Computed values

ScZr2NbC4 (scandium zirconium niobium carbide) (Imma, orthorhombic); r2SCAN meta-GGA; lattice constant a: 6.554 Å; lattice constant b: 9.241 Å; lattice constant c: 6.549 Å; density: 6.168 g/cm³; mean distance to the nearest neighbour: 2.308 Å; mean distance from Zr to its 6 nearest neighbours: 2.312 Å
Cu2ZnAl2 intermetallic (P2/c, monoclinic); r2SCAN meta-GGA; lattice constant a: 4.075 Å; lattice constant b: 8.634 Å; lattice constant c: 5.769 Å
ZnTe (F-43m), S substituting for Te, 12.5% S; HSE06 hybrid DFT; lattice constant a: 6.060 Å; mean distance from the doped site to its 4 nearest neighbours: 2.449 Å; change in volume per atom: -4.144 %
MgYSc2Zn4 (R-3m), La substituting for Y, 25% La; r2SCAN meta-GGA; lattice constant a: 4.704 Å; lattice constant c: 24.55 Å; mean distance from the doped site to its 8 nearest neighbours: 3.067 Å; change in volume per atom: 1.815 %
ScHf2Co4Si4 (scandium hafnium cobalt silicide) (C2/m, monoclinic); r2SCAN meta-GGA; lattice constant a: 7.457 Å; lattice constant b: 12.52 Å; lattice constant c: 3.751 Å
Pt2S3Se, sheet; HSE06 hybrid DFT; lattice constant a: 3.559 Å; lattice constant b: 12.32 Å; height between the outermost atoms: 2.893 Å
Sc4Ga3Si (scandium gallium silicide) (Pmm2, orthorhombic); r2SCAN meta-GGA; lattice constant a: 3.811 Å; lattice constant b: 4.041 Å; lattice constant c: 10.11 Å
Zn8S3Se4Te (Pm); r2SCAN meta-GGA; lattice constant a: 6.868 Å; lattice constant b: 3.972 Å; lattice constant c: 13.04 Å